{"formula": "Mo3Cu2O12", "sg": "R-3c", "xc": "r2SCAN+U", "computed Eg (direct) [eV]": 1.11}
{"formula": "TiB2O5", "sg": "Pbcn", "xc": "r2SCAN meta-GGA", "magnetization M [μ_B/atom]": 0.00}